According to transition-state theory on rev-vdW-DF2//r2SCAN+rVV10, the reaction Ga(CH3)3(g) → Ga(CH3)2* + CH3* (dissociative adsorption; Ga(CH3)2 goes to the Ge rest atom and CH3 to the Ge adatom) at an adatom and the nearest rest atom (bare Ge and bare Ge) on unpassivated Ge(111)-2×2 surface with germanium adatoms (1.66 nm² simulation cell) (remark: r2SCAN+rVV10 missed its lab check on barriers) has a log₁₀ of the first-order rate constant for reaction from the adsorbed state, in s⁻¹, at 300 °C of 9.3, a log₁₀ of the first-order rate constant for reaction from the adsorbed state, in s⁻¹, at 400 °C of 9.8 and a log₁₀ of the first-order rate constant for reaction from the adsorbed state, in s⁻¹, at 500 °C of 10.2.

According to transition-state theory on rev-vdW-DF2//r2SCAN+rVV10, the reaction Si-H* + B(OEt)3 → Si-B(OEt)2* + EtOH (ligand exchange on a hydrogen-ended surface) on dimerized silicon (100)-(2×1) with one Si–H bond per dimer atom (computational cell spanning 1.18 nm^2) (remark: not checked against measurements) has a log10 of the first-order rate constant in s⁻¹ for barrier crossing from the adsorbed state at 100 °C of -12.3, a log10 of the first-order rate constant in s⁻¹ for barrier crossing from the adsorbed state at 200 °C of -6.9, a log10 of the first-order rate constant in s⁻¹ for barrier crossing from the adsorbed state at 300 °C of -3.5 and a log10 of the first-order rate constant in s⁻¹ for barrier crossing from the adsorbed state at 400 °C of -1.0.

According to transition-state theory on HSE06-D3(BJ)//r2SCAN+rVV10, the reaction N-AlMe(NH2)* + NH3 → N-Al(NH2)2* + CH4 (co-reactant's ligand exchange; following N-H* + AlMe3 → N-AlMe2* + CH4 and then N-AlMe2* + NH3 → N-AlMe(NH2)* + CH4; the grafted Al is bonded to one N and two NH2 of the surface) on β-Si3N4(0001) with 6.0 NH2 and 6.0 NH per nm² (1.50 nm² cell) (remark: r2SCAN+rVV10 missed its lab check on barriers) has a log10 of the first-order rate constant in s⁻¹ for barrier crossing from the adsorbed state at 300 °C of -1.8 and a log10 of the first-order rate constant in s⁻¹ for barrier crossing from the adsorbed state at 400 °C of 0.2.

At the transition-state theory on rev-vdW-DF2//r2SCAN+rVV10 level, the etch step (*O)3SiBr + HCl(g) → (*O)2SiBrCl + *OH (HCl breaking the Si-O back bond) on α-cristobalite SiO2(101) with 4.9 single silanols per nm² (1.63 nm² cell) (remark: r2SCAN+rVV10 missed its lab check on barriers) shows a base-10 logarithm of the first-order rate constant in s⁻¹ for reaction of the adsorbed reactant at 25 °C of -18.4, a base-10 logarithm of the first-order rate constant in s⁻¹ for reaction of the adsorbed reactant at 250 °C of -5.4 and a base-10 logarithm of the first-order rate constant in s⁻¹ for reaction of the adsorbed reactant at 600 °C of 1.5.

At the transition-state theory on r2SCAN+rVV10 level, the reaction GeH3* → GeH2* + H* (decomposition of an adsorbed fragment; the group's H moves to a surface Si atom that is two bonds from its site) at the two atoms of one dimer (Si-GeH3 and Si-H) on Si(001)-2×1 surface with a single subsurface Ge atom beneath the reactive site, otherwise clean (2.36 nm² simulation cell) (remark: this method missed its lab check on barriers; a lower path may exist; may be too high, as neighbouring dimers tilt alike at a saddle) shows a log10 of the rate constant in s⁻¹ at 400 °C of 6.9, a log10 of the rate constant in s⁻¹ at 600 °C of 8.1, a log10 of the rate constant in s⁻¹ at 800 °C of 8.8 and a log10 of the rate constant in s⁻¹ at 1000 °C of 9.3.